DFT results

mBEEF gives Ti6WCo5 (Immm) a density of states within about 0.4 eV of the Fermi energy of 0.543 states/eV per atom, a spin polarisation in the vicinity of the Fermi level of 48.89 % and a maximum local spin moment of 1.256 μ_B.
r2SCAN gives Zr substituting for Al in purple plague (AuAl2) (Fm-3m) (1 in 32) (remark: doubtful) a density of states within about 0.4 eV of the Fermi energy of 0.314 states/eV per atom.
HSE06 predicts that Li incorporated on the Ga sublattice in Zr4GaSi (I422, No. 97) (1 in every 4 substituted) has a density of states within about 0.4 eV of the Fermi energy of 0.627 states/eV per atom.
r2SCAN gives a neutral Zn-on-Zr antisite defect in Zr2Zn3 (P4/mbm, No. 127) (30-atom simulation cell) a density of states within about 0.4 eV of the Fermi energy of 0.537 states/eV per atom.
PBEsol predicts that Ta2CrFe3 (R-3m, No. 166) has a density of states within about 0.4 eV of the Fermi energy of 1.286 states/eV per atom, a spin polarisation in the vicinity of the Fermi level of -9.09 % and a maximum local spin moment of 0.457 μ_B.
r2SCAN gives a neutral Sn-on-Ge antisite defect (site 5 of 6) in ordered Sn0.4375Ge0.375Si0.1875 (P3m1, No. 156) (48-atom simulation cell) a density of states within about 0.4 eV of the Fermi energy of 0.129 states/eV per atom.
r2SCAN gives a neutral missing La atom (13-fold site) in MgLa2Y (C2/m, No. 12) (32-atom simulation cell) a density of states within about 0.4 eV of the Fermi energy of 1.239 states/eV per atom.
HSE06 gives a neutral missing Cu atom (next to 1 Cu and 2 Si) in Y3Cu4Si2 (C2/m, No. 12) (27-atom simulation cell) a density of states within about 0.4 eV of the Fermi energy of 0.345 states/eV per atom.
SCAN+rVV10 predicts that La2Ir3RhSi4 (P-4m2, No. 115) has a density of states within about 0.4 eV of the Fermi energy of 0.363 states/eV per atom.
PBEsol gives Pd substituting for Au (next to 11 Au and 1 Ti) in TiAu8 (I4/mmm) (1 in 24) a density of states within about 0.4 eV of the Fermi energy of 0.707 states/eV per atom.
HSEsol predicts that Ge incorporated on the Sb sublattice (next to 3 Ag) in Ba2AgAuSb2 (P-6m2, No. 187) (1 in every 8 substituted) has a density of states within about 0.4 eV of the Fermi energy of 0.172 states/eV per atom.
PBEsol predicts that Ge incorporated on the Cu sublattice (12-fold site) in Ti3Cu3O (Fd-3m, No. 227) (1 in every 12 substituted) (remark: doubtful: the average over energy may be far from the value at the Fermi level itself, and can even change the other way) has a density of states within about 0.4 eV of the Fermi energy of 0.871 states/eV per atom.